DFT results

We ran DFT-HSE06 on Se replacing Cl in cesium sodium iron chloride (No. 139) (1 in 18) and found that its total spin magnetic moment of the cell is 14 Bohr magnetons and its maximum local spin moment is 4.196 Bohr magnetons.
We ran DFT-r2SCAN on a neutral Ti-site vacancy (site 3 of 3) in H2Ti6O13 (No. 12) (42-atom cell) (remark: doubtful: two programs disagree under PBEsol) and found that its total spin magnetic moment of the cell is 2 Bohr magnetons and its maximum local spin moment is 0.615 Bohr magnetons.
When I replacing Se (site 2 of 3) in Y3CuSiSe7 (No. 173) (1 in 14) is calculated with r2SCAN+rVV10 (remark: doubtful), the total spin magnetic moment of the cell is 0.375 Bohr magnetons and the maximum local spin moment is 0.066 Bohr magnetons.
We ran rev-vdW-DF2 on Sb replacing Os in osmium tetrabromide (No. 65) (1 in 6) (remark: doubtful: the moment doesn't fit the electron count, so bands are partly filled on this k-mesh) and found that its total spin magnetic moment of the cell is 2.812 Bohr magnetons and its maximum local spin moment is 1.278 Bohr magnetons.
When Cl replacing F (next to 1 Mn and 1 Ti) in Ti2MnF9 (No. 164) (1 in 27) is calculated with DFT-r2SCAN, the total spin magnetic moment of the cell is 18 Bohr magnetons and the maximum local spin moment is 4.397 Bohr magnetons.
When a neutral Ba interstitial in Ba4NiSbO8 (Cmmm) (28-atom cell) is calculated with LDA+U, the total spin magnetic moment of the cell is 4 Bohr magnetons and the maximum local spin moment is 1.673 Bohr magnetons.
When a neutral Li interstitial defect in Rb2ZnGe (No. 63) (32-atom cell) is calculated with DFT-PBEsol (remark: doubtful), the total spin magnetic moment of the cell is 0.260 Bohr magnetons and the maximum local spin moment is 0.012 Bohr magnetons.
When Cs replacing Ba (9-fold site) in Ba3MnSb2O6 (No. 147) (1 in 9) is calculated with DFT-HSE06, the total spin magnetic moment of the cell is 14.71 Bohr magnetons and the maximum local spin moment is 4.384 Bohr magnetons.
When neutral Se on the Cr site (site 1 of 3) in pseudo-hollandite TlCr5Se8 (28-atom cell) is calculated with DFT (LDA), the total spin magnetic moment of the cell is 28 Bohr magnetons and the maximum local spin moment is 3.380 Bohr magnetons.
We ran DFT-PBEsol on a neutral H interstitial defect in MgZrSi2O7 (No. 5) (33-atom cell) and found that its total spin magnetic moment of the cell is 1 Bohr magnetons and its maximum local spin moment is 0.386 Bohr magnetons.
When Ge replacing vanadium (site 1 of 2) in monoclinic indium vanadate (No. 12) (1 in 4) is calculated with DFT-r2SCAN, the total spin magnetic moment of the cell is 1 Bohr magnetons and the maximum local spin moment is 0.367 Bohr magnetons.
When neutral Cd on the Sn site in cadmium orthostannate (No. 12) (28-atom cell) is calculated with AM05 (remark: doubtful: the moment doesn't fit the electron count, so bands are partly filled on this k-mesh), the total spin magnetic moment of the cell is 1.034 Bohr magnetons and the maximum local spin moment is 0.091 Bohr magnetons.
When Mn replacing In in InGeI3 (No. 63) (1 in 6) is calculated with vdW-DF2 (remark: doubtful: the moment doesn't fit the electron count, so bands are partly filled on this k-mesh), the total spin magnetic moment of the cell is 4.919 Bohr magnetons and the maximum local spin moment is 4.108 Bohr magnetons.
When W replacing Pt in L12 VPt3 (1 in 24) is calculated with DFT-r2SCAN (remark: doubtful), the total spin magnetic moment of the cell is 12.18 Bohr magnetons.
We ran optB88-vdW on Na substituting for Ca in CaF2 (Pnma) (1 in 8) and found that its total spin magnetic moment of the cell is 0.999 Bohr magnetons and its maximum local spin moment is 0.189 Bohr magnetons.
When a neutral Cd-on-Sn antisite in Mg3CdSn2O8 (Imm2) (28-atom cell) is calculated with OFR2, the total spin magnetic moment of the cell is 1.999 Bohr magnetons and the maximum local spin moment is 0.308 Bohr magnetons.